Calculated properties

Formula  Space group  Case  observed  Functional  Remark  Result
Ni₂Y₂SiTe  R3m  -  -  LDA  -  formation energy -0.86 eV per atom
Sr₃LiSbO₆  R3̄c  -  -  MACE-MPA-0 (machine-learned potential)  -  atomic volume 14.6 A^3/atom
CdSnSi2O7  C2  Bi substituting for Si, 1 in 6  -  LDA  doubtful: it includes the strain energy of another functional's geometry  energy of substitution 7.74 eV
SnGe₃Se₄  Pm  -  -  rev-vdW-DF2  -  lattice constant a 4.406 Å; cell length b 3.962 Å; unit cell dimension c 11.16 Å; crystallographic density Dx 5.561 g/cc; average distance from each atom to its closest neighbor 2.617 Å; mean separation ⟨d⟩ between selenium and its 3 closest neighbors 2.659 Å
lithium aluminum cobalt selenide (LiAlCo₄Se₈)  F4̄3m  neutral Li-on-Co antisite defect (Li_Co), calculated in a cell of 28 atoms  -  PBEsol  -  computed E_gap (HOMO-LUMO) 0.000 eV
Al2Cu  Cmcm  (010) surface, 17.5 Å film  -  EAM (force field)  -  surface energy σ 1.34 J/m^2
thorium copper germanide (ThCu₂Ge₂)  I4/mmm  -  -  PBEsol  -  formation energy -0.53 eV per atom
titanium tantalum aluminum carbide (TiTa₂AlC₂)  P3m1  -  -  r²SCAN  -  density of electronic states g(E) within roughly 0.4 eV on either side of the Fermi level 0.324 states/eV per atom
strontium titanium ruthenium oxide (Sr₃Ti₂RuO₉)  P3̄m1  -  -  PBE  -  density of electronic states g(E) within roughly 0.4 eV on either side of the Fermi level 0.198 states/eV per atom; spin polarization near the Fermi level -53.55 %; largest local magnetic moment (spin contribution) 1.360 Bohr magnetons
niningerite (magnesium monosulfide)  -  (001) facet, film thickness 7.8 Å  -  HSE06@PBE  -  computed Eg 3.81 eV
WMoN2  P63/mmc  neutral W vacancy, 32-atom cell  -  PBEsol  -  density of electronic states g(E) within roughly 0.4 eV on either side of the Fermi level 0.366 states/eV per atom
Ga2AlNP2  Imm2  (100) surface, 7.3 Å film  -  WC  -  E_vac − E_CBM 4.75 eV
LaCuOS  P4/nmm  (100) surface, 6.0 Å film  -  PBE  -  E_vac − E_CBM 2.75 eV
WTiC2  P-6m2  (11-20) surface, 3.6 Å film  -  PBE  -  E_vac − EF 4.21 eV
monoclinic caustic soda  -  neutral Na vacancy (V_Na), 24-atom cell, chemical potentials of the pure elements  -  SevenNet-0 (machine-learned potential)  -  formation energy E_f 3.27 eV
AlGaNP(112̄0)  P3m1  film thickness 5.2 Å  -  PET-OMAD-S+D3(BJ) (machine-learned potential)  -  surface energy σ 1.10 J/m^2
Pb2CGe  P63mc  (10-10) surface, 7.1 Å film  -  PBE  -  E_vac − EF 4.25 eV
tantalum niobium nitride (Ta₂NbN₃)  P6̄2m  (101̄0) facet, film thickness 9.0 Å  -  PBE  -  E_vac − EF 4.73 eV
TiN (titanium(III) nitride)  -  (110) facet, film thickness 5.9 Å  -  LDA  -  average distance from each atom to its closest neighbor 1.985 Å; separation of the film's two opposite outermost atomic planes 4.364 Å; separation of the closest pair of atoms 1.949 Å
211 MAX phase AlTi₂C  -  B substituting for C (B_C), 1-in-8 replacement  -  PBEsol  -  density of electronic states g(E) within roughly 0.4 eV on either side of the Fermi level 0.419 states/eV per atom
tantalum niobium nitride (TaNb₂N₃)  R32  -  -  MACE-MPA-0 (machine-learned potential)  -  B0 407 GPa
GdSb  Fm-3m  -  a = 6.217 Å (NaCl type)  PBEsol  -  lattice constant a 6.171 Å
HfZrS4  P2/m  sheet, 2 layers  -  HSEsol  -  computed smallest valence-to-conduction band gap at the same k-point 1.772 eV
intermetallic MgBi(112̄0)  P6̄m2  film thickness 9.1 Å  -  LDA  doubtful: it includes the strain energy of another functional's geometry  surface energy σ 0.39 J/m^2
Si₄CGe₃  P1  B substituting for C (B_C), 1-in-4 replacement  -  LDA  -  lattice constant a 3.630 Å; cell length b 6.410 Å; unit cell dimension c 6.434 Å; average distance from the dopant site to its 4 nearest neighbors 2.066 Å; volume change per atom 0.676 %
AlIn₄AsP₄  Cm  neutral Al-on-P antisite defect (Al_P) (site 1 of 4), calculated in a cell of 30 atoms  -  r²SCAN  -  avg. 1NN radial relaxation around the defect (+ outward, − inward) 0.113 Å; maximum change in position of a host atom 0.150 Å
zinc-blende BeSe  F-43m  Te substituting for Se, 1 in 27  -  optB86b-vdW  doubtful: it includes the strain energy of another functional's geometry  energy of substitution 1.22 eV
Ta5Nb  P2/m  (100) surface, 8.5 Å film  -  PBEsol  -  E_vac − EF 3.90 eV
scandium indium aluminum nitride (Sc₂In₂AlN₅)  R3m  neutral In vacancy (V_In) (site 2 of 2), calculated in a cell of 40 atoms  -  PBE  doubtful  total spin moment per cell 0.353 Bohr magnetons; largest local magnetic moment (spin contribution) 0.231 Bohr magnetons
antifluorite Na2S  Fm-3m  (110) surface, 7.0 Å film  -  revPBE+D3  -  E_vac − E_CBM 2.22 eV
intermetallic MnAu₂Al(110)  Fm3̄m  film thickness 8.9 Å  -  PBEsol  -  total magnetic moment per atom 1.01 μB/atom
AlB₃N₂As₂  Imm2  -  -  PET-OMat-S (machine-learned potential)  doubtful: it relaxed to a cell whose proportions differ from the given one's by over 8%  highest zone-center phonon frequency of the computed cell 1233 cm^-1